Formula	Case	Method	Remark	Isotropic ¹³C hyperfine coupling a [MHz]	Axial ¹³C hyperfine coupling b (A∥ = a + 2b) [MHz]	Net spin on the atom (in its Voronoi cell) [electrons]
beta-silicon carbide	N–vacancy defect pair (N_C–V_Si), 3C polytype, charge 0, spin 3/2, about C3v symmetry, nucleus: C with 3 Si at 1.84 Å, with the most spin, mean of 3 alike	PBEsol on HSE06 geometries	a state with opposed spins is lower; not HSE06's ground state	28.8	18.8	0.674